{"compound": "KAl₂SbO₆", "space_group": "C2/m", "method": "r2SCAN", "mass per unit volume [g cm⁻³]": 4.20, "energy relative to competing phases [meV/atom]": 18, "E_coh per atom [eV/atom]": 5.29}
{"compound": "B2O3", "space_group": "Cc", "method": "r2SCAN", "mass per unit volume [g cm⁻³]": 3.27, "energy relative to competing phases [meV/atom]": 114, "E_coh per atom [eV/atom]": 6.61, "experimental value": "B2O3 (amorphous): density 1812 kg/m³ (298 K); B2O3 (phase not stated): cohesive energy 6.18 eV per atom"}